r²SCAN gives wurtz-stannite Ag$_2$CdSiS$_4$ (+1.6% (010) biaxial strain) a lowest optical phonon frequency at Γ (imaginary shown as negative) of 33.25 1/cm.
optB86b-vdW predicts that ordered Pd$_5$Mg$_{0.5}$Zn$_{0.5}$ (C2/m) has an electronic density of states near the Fermi level (within about 0.4 eV) of 1.127 states/eV per atom.
revTPSS gives B$_3$P$_2$Sb (P3m1) (+0.75% (0001) biaxial strain) a ΔE vs. the undeformed cell of 1.596 meV/atom and a half-trace of the in-plane stress tensor (compression negative) of 2.519 GPa.
r2SCAN+D3(BJ) gives CaOF (C2/m) (remark: without LO-TO splitting) a highest phonon wavenumber at q = 0 (without LO–TO splitting) of 903 1/cm.
rVV10 gives HfMo2O8 (P-3m1) (remark: doubtful: it relaxed to a cell whose proportions differ from the given one's by over 8%) a theoretical energy gap of 3.22 eV.
AM05 gives tetragonal AgMn3N (#115) a magnetic moment per atom of 0.00 μB/atom.
PBEsol gives CuBS2 (I-42d) (+1.5% biaxial strain in the (100) plane) a lowest optical phonon frequency at Γ (imaginary shown as negative) of 101.6 1/cm, a mean clamped-ion dielectric constant of 8.674 and a static refractive index n(0) averaged over directions of 2.945.
r²SCAN predicts that Fe2CoIr6 (P-31m) (+4.5% biaxial strain in the (0001) plane, other dimensions held) has an electronic density of states near the Fermi level (within about 0.2 eV) of 0.884 states/eV per atom, a spin polarisation of the electronic states near the Fermi level of -0.48 %, a maximum spin magnetic moment on a single atom of 3.299 μB, a ΔE vs. the undeformed cell of 110.3 meV/atom and a half-trace of the in-plane stress tensor (compression negative) of 25.41 GPa.
PBEsol gives Na5PS (P4/mmm) a G$_{VRH}$ of 19.47 GPa, a VRH Young's modulus of 47.62 GPa, a C$_{11}$ of 61.20 GPa, a C$_{12}$ of 6.57 GPa and a C$_{13}$ of 19.83 GPa.
PBEsol gives Zn4SSe2Te (Cmmm) a Debye temperature derived from elastic moduli of 284.6 K.
SevenNet-0 (machine-learned potential) predicts that Ta4ZnC2S (P-6m2) has a lowest optical phonon frequency at Γ (imaginary shown as negative) of 33.06 1/cm.
SG4 gives Ge$_3$S$_4$Se$_2$ (C2/m) (remark: doubtful: it includes the strain energy of another functional's geometry) a ΔE$_f$ of -0.23 eV/atom.
r²SCAN gives ScBiS$_2$ (C2/c) (uniaxial strain ∥ [010]: -2.4%) a volume of 24.5 Å³ per atom.
r2SCAN+D4 predicts that Cs$_2$KOI (P4/mmm) (remark: doubtful) has a mean clamped-ion dielectric constant of 3.116 and a static refractive index n(0) averaged over directions of 1.765.
HSE06 predicts that V$_2$Ni$_2$PtPd (Pmm2) has an electronic density of states near the Fermi level (within about 0.2 eV) of 0.583 states/eV per atom.
PBEsol predicts that CaRu$_3$B$_2$ (P6/mmm) has an electronic density of states near the Fermi level (within about 0.2 eV) of 1.004 states/eV per atom, a G$_{VRH}$ of 77.45 GPa, a VRH Young's modulus of 207.7 GPa, a C$_{11}$ of 283.9 GPa, a C$_{12}$ of 200.0 GPa and a C$_{13}$ of 156.8 GPa.
PET-OMat-S (machine-learned potential) predicts that ordered Hg$_{0.4}$Cd$_{0.6}$S$_{0.8}$Se$_{0.2}$ (R3m) (+1% (0001) biaxial strain) has a lowest optical phonon frequency at Γ (imaginary shown as negative) of 22.87 1/cm.
AM05 predicts that ordered CaMg$_{1.5}$Zn$_{0.5}$ (R$\bar{3}$m) has a theoretical energy gap of 0.00 eV.
BLYP gives LaPtCu$_2$ (R3m) a volume of 21.0 Å³ per atom.
PBEsol predicts that CaAu2Si2 (I4/mmm) (remark: without LO-TO splitting) has a highest phonon wavenumber at q = 0 (without LO–TO splitting) of 447 1/cm.
LDA predicts that ordered Sc$_{0.5}$Ga$_{0.5}$N (P4/nmm) has a ΔE$_f$ of -1.31 eV/atom.
PBEsol gives HfPd$_5$Zn (P4/mmm) a theoretical energy gap of 0.00 eV.
PBEsol predicts that Cu$_3$GeS$_4$ (I$\bar{4}$2m) (in the Ag$_3$GeS$_4$ lattice) has a ρ(300 K) of 64.6 micro-ohm cm.
r²SCAN predicts that Cd$_2$HgS$_2$Te (Imm2) (+1.5% (010) biaxial strain) has a lowest optical phonon frequency at Γ (imaginary shown as negative) of 27.63 1/cm.
MACE-MPA-0 (machine-learned potential) gives BeHg$_2$ZnTe$_4$ (Pmm2) a volume of 31.2 Å³ per atom.
PBEsol predicts that ZnSiAs$_2$ (R3m) (pressurized to 3 GPa) has a lowest optical phonon frequency at Γ (imaginary shown as negative) of 57.29 1/cm.
SevenNet-0 (machine-learned potential) predicts that Ta$_2$CSb (P6$_3$/mmc) has a G$_{VRH}$ of 41.35 GPa, a VRH Young's modulus of 114.2 GPa, a C$_{11}$ of 245.1 GPa, a C$_{12}$ of 148.6 GPa, a C$_{13}$ of 120.7 GPa and a C$_{33}$ of 191.5 GPa.
LDA predicts that ordered Hf$_{0.5}$Ti$_{0.5}$W$_2$ (F$\bar{4}$3m) has an electronic density of states near the Fermi level (within about 0.4 eV) of 0.500 states/eV per atom.
HSE06 gives La2NiPd (P4/mmm) a theoretical energy gap of 0.00 eV.
PBEsol gives ordered In$_{0.25}$Ga$_{0.75}$As$_{0.5}$Sb$_{0.5}$ (R3m) (+1.5% (11$\bar{2}$0) biaxial strain) a volume of 27.6 Å³ per atom.
HSE06 gives orthorhombic CsPbBr$_3$ a theoretical energy gap of 3.71 eV.
PBEsol gives CsNa$_2$InCl$_6$ (R3) (remark: without LO-TO splitting) a highest phonon wavenumber at q = 0 (without LO–TO splitting) of 263 1/cm.